Within PBE+D4, Li2CO3 in C2/m is found to have an electron effective mass of 1.73 m_e. LiAg2Cl2Br in P3m1 (+3% biaxial (0001) strain at constant perpendicular cell length) was studied in DFT-PBEsol, where its electron effective mass equals 0.29 m_e. Within r2SCAN+D3(BJ), Zn2BeS2Te in Imm2 is found to have an electron effective mass of 0.24 m_e. moschelite (HgI) in I4/mmm (at 2 GPa) was studied in vdW-DF-cx, where its electron effective mass equals 0.16 m_e.